Computed values

Crystal; Symmetry; Case; Functional; Remark; Result
Na2BeGeSe3S; P1; +1.5% biaxial strain in the (001) plane, other dimensions held; DFT-r2SCAN; -; "E_strained − E_unstrained 3.260 meV per atom; average in-plane stress (σxx + σyy)/2 (tensile > 0) 1.349 GPa"
In2AlP2As; I-4m2; -0.8% biaxial strain in the (001) plane; DFT-r2SCAN; -; "E_strained − E_unstrained 1.038 meV per atom; average in-plane stress (σxx + σyy)/2 (tensile > 0) -0.838 GPa"
Hf3Al2B4; R32; +1.6% uniaxial strain along [1-100]; PET-OMAD-S (machine-learned potential); -; "E_strained − E_unstrained 2.688 meV per atom; uniaxial stress (tension positive) 4.376 GPa"
Ir2CoNi; C2/m; +1.5% uniaxial strain along [100]; MACE-MPA-0 (machine-learned potential); -; "E_strained − E_unstrained 3.562 meV per atom; uniaxial stress (tension positive) 5.779 GPa"
HfSn2S5Se; Cm; -1.5% uniaxial strain along [001]; optB88-vdW; -; "E_strained − E_unstrained 0.606 meV per atom; uniaxial stress (tension positive) -0.570 GPa"
AgInTe2; I-42m; -0.5% biaxial strain in the (110) plane; DFT-r2SCAN; -; "E_strained − E_unstrained 0.266 meV per atom; average in-plane stress (σxx + σyy)/2 (tensile > 0) -0.244 GPa"
cadmium diarsenide; I4122; -1.5% biaxial strain in the (110) plane; PET-OMat-S (machine-learned potential); -; "E_strained − E_unstrained 2.985 meV per atom; average in-plane stress (σxx + σyy)/2 (tensile > 0) -1.229 GPa"
MgZn5O6; P-3m1; -0.5% uniaxial strain along [0001]; MACE-MPA-0 (machine-learned potential); -; "E_strained − E_unstrained 0.187 meV per atom; uniaxial stress (tension positive) -1.190 GPa"
lithium hydride; R3m; -4.5% biaxial strain in the (0001) plane; DFT-r2SCAN; -; "E_strained − E_unstrained 12.53 meV per atom; average in-plane stress (σxx + σyy)/2 (tensile > 0) -6.005 GPa"
layered hexagonal MgMoN2; -; +1.6% biaxial strain in the (11-20) plane; DFT-r2SCAN; -; "E_strained − E_unstrained 8.605 meV per atom; average in-plane stress (σxx + σyy)/2 (tensile > 0) 8.965 GPa"
LaPtGe3; I4mm; +3% uniaxial strain along [001], other dimensions held; MACE-MPA-0 (machine-learned potential); -; "E_strained − E_unstrained 7.367 meV per atom; uniaxial stress (tension positive) 3.686 GPa"
Ba2LaNbO6; R-3; +1.6% biaxial strain in the (0001) plane, other dimensions held; DFT-r2SCAN; -; "E_strained − E_unstrained 7.741 meV per atom; average in-plane stress (σxx + σyy)/2 (tensile > 0) 4.597 GPa"
SnGeSi; P-3m1; +4.5% biaxial strain in the (0001) plane, other dimensions held; GFN1-xTB (tight binding); -; "E_strained − E_unstrained 40.33 meV per atom; average in-plane stress (σxx + σyy)/2 (tensile > 0) 5.511 GPa"
IrSbP; P21/c; -1.5% biaxial strain in the (001) plane; r2SCAN+SOC; -; "E_strained − E_unstrained 10.36 meV per atom; average in-plane stress (σxx + σyy)/2 (tensile > 0) -6.075 GPa"
body-centered cubic sodium; -; -2.25% biaxial strain in the (111) plane; DFT-HSE06; doubtful: the k-mesh, or the interpolation on it, may be too coarse; E_strained − E_unstrained 2.372 meV per atom
manganese aluminum; Pm-3m; -1.6% biaxial strain in the (110) plane; DFT-PBEsol; doubtful; E_strained − E_unstrained 6.457 meV per atom